Task: estimate the r2SCAN+rVV10 result for the (010) face of Ba$_2$SnTe$_5$ (Pnma, no. 62) (terminated by a half layer of SnTe, with Te beneath).
Answer: surface energy σ 0.65 J/m²

Task: estimate the r2SCAN+rVV10 result for the (11$\bar{2}$0) face of CdGa$_4$Sb$_4$S (R3m, no. 160) (CdGa$_4$Sb$_4$S-terminated, with CdGa$_4$Sb$_4$S beneath).
Answer: surface energy σ 0.64 J/m²

Q: What does r²SCAN give for the (010) face of V$_8$GaC$_4$ (C2/m, no. 12) (V$_8$GaC$_4$-terminated, with V$_8$GaC$_4$ beneath)?
A: The surface energy σ is 3.16 J/m².

Task: estimate the r²SCAN result for the (101) face of ScNb$_2$Al$_4$ (I4/mmm, no. 139) (terminated by 2 Al, with Nb beneath).
Answer: surface energy σ 1.92 J/m²

Q: What does r²SCAN give for the (10$\bar{1}$0) face of BiTiSbO$_6$ (P$\bar{3}$1c, no. 163) (terminated by a half layer of Bi$_2$O$_4$, with TiSb beneath)?
A: The surface energy σ is 1.09 J/m².

Q: What does r2SCAN+rVV10 give for the (010) face of HgCd$_2$Te$_3$ (Cc, no. 9) (HgCdTe$_2$-terminated, with Cd$_2$Te$_2$ beneath)?
A: The surface energy σ is 0.32 J/m².

Q: What does r²SCAN give for the (100) surface of Ca2Ge (Pnma) (ending in Ca over Ca)?
A: The surface energy σ is 0.86 J/m².

Task: estimate the r²SCAN result for the (110) surface of BaZrGeO5 (C2/c) (ending in O over Ba).
Answer: surface energy σ 0.97 J/m²

Q: What does r²SCAN give for the (110) face of Ru$_3$Al$_2$B$_2$ (Cmmm, no. 65) (Al-terminated, with B beneath)?
A: The surface energy σ is 2.71 J/m².

Q: What does r2SCAN+rVV10 give for the (110) face of chalcopyrite CuAlTe$_2$ (CuAlTe$_2$-terminated, with CuAlTe$_2$ beneath)?
A: The surface energy σ is 0.52 J/m².

Q: What does r²SCAN give for the (100) face of Ti$_2$CN (P4/mmm, no. 123) (terminated by a half layer of TiC, with TiN beneath)?
A: The surface energy σ is 2.42 J/m².

Task: estimate the r²SCAN result for the (010) face of BaP$_{10}$ (Cmc2$_1$, no. 36) (BaP-terminated, with 2 P beneath).
Answer: surface energy σ 0.29 J/m²

Q: What does r2SCAN+rVV10 give for the (001) face of KB$_5$O$_7$(OH)$_2$·H$_2$O (P2$_1$/c, no. 14) (H-terminated, with O (out of B$_2$O), O$_2$H (out of O$_3$H), a half layer of O, O (out of O$_3$H), B, B (out of BO), 2 B and O beneath)?
A: The surface energy σ is 0.44 J/m².

Q: What does r²SCAN give for the (20$\bar{2}$1) face of Ca$_2$PdGe$_3$ (P6/mmm, no. 191) (PdGe$_3$-terminated, with 4 Ca beneath)?
A: The surface energy σ is 0.88 J/m².

Q: What does r2SCAN+U give for the (10$\bar{1}$4) face of CoSn(BO$_3$)$_2$ (R$\bar{3}$, no. 148) (terminated by 2 O, with CoSnB$_2$O$_2$ beneath)?
A: The surface energy σ is 1.02 J/m².

Q: What does r²SCAN give for the (010) face of α-PbO2-type MgF$_2$ (terminated by 2 F, with Mg beneath)?
A: The surface energy σ is 0.89 J/m².

Q: What does r²SCAN give for the (010) face of wurtzite-derived Mg$_2$SbN$_3$ (Mg$_2$SbN$_3$-terminated, with Mg$_2$SbN$_3$ beneath)?
A: The surface energy σ is 1.53 J/m².

Q: What does r²SCAN give for the (101) face of Fe$_5$Al$_2$Si (I4/mmm, no. 139) (terminated by a half layer of Fe, with Fe and Al beneath)?
A: The surface energy σ is 2.17 J/m².

Task: estimate the r²SCAN result for the (001) face of TaCrP (Pnma, no. 62) (Cr-terminated, with P beneath).
Answer: surface energy σ 2.13 J/m²

Q: What does r²SCAN give for the (01-12) surface of PtB (R-3m) (ending in B over Pt)?
A: The surface energy σ is 1.50 J/m².

Q: What does r2SCAN+rVV10 give for the (001) surface of Cd2Sn2Sb3P (C2) (ending in half a plane of Sb over Cd)?
A: The surface energy σ is 0.57 J/m².

Q: What does r2SCAN+U+rVV10 give for the (101) surface of Rb2CoCl4 (Pnma) (ending in 2 Cl over Rb)?
A: The surface energy σ is 0.26 J/m².

Q: What does r²SCAN give for the (103) face of HfTi$_2$N$_2$ (Immm, no. 71) (Ti-terminated, with HfN$_2$ beneath)?
A: The surface energy σ is 1.82 J/m².

Q: What does r2SCAN+rVV10 give for the (011) surface of C6H4CuN5 (P-1) (ending in half a plane of H over H)?
A: The surface energy σ is 0.12 J/m².

Task: estimate the r2SCAN+rVV10 result for the (010) surface of TaPtTe5 (Cmcm) (ending in Te over 2 Te).
Answer: surface energy σ 0.18 J/m²

Task: estimate the r²SCAN result for the (001) surface of Ba2ZnSi2O7 (C2/c) (ending in half a plane of ZnO over O).
Answer: surface energy σ 1.15 J/m²

Q: What does r²SCAN give for the (103) surface of YCr2Si2 (I4/mmm) (ending in Cr over Si)?
A: The surface energy σ is 1.62 J/m².

Q: What does r²SCAN give for the (10$\bar{1}$0) face of Sc$_5$Ge$_3$S (P6$_3$/mcm, no. 193) (Ge-terminated, with Sc beneath)?
A: The surface energy σ is 1.46 J/m².

Task: estimate the r²SCAN result for the (101) face of DyCoSn (Pnma, no. 62) (DySn-terminated, with Dy beneath).
Answer: surface energy σ 1.07 J/m²

Q: What does r²SCAN give for the (112) face of Tb$_3$Pd$_7$P$_4$ (C2/m, no. 12) (PdP-terminated, with P beneath)?
A: The surface energy σ is 1.19 J/m².

Q: What does r²SCAN give for the (0001) face of BaPtTaO$_6$ (P312, no. 149) (terminated by a half layer of Ba, with 3 O beneath)?
A: The surface energy σ is 0.75 J/m².

Q: What does r²SCAN give for the (10-10) surface of Li3As (P63/mmc) (ending in half a plane of Li over Li2As)?
A: The surface energy σ is 0.51 J/m².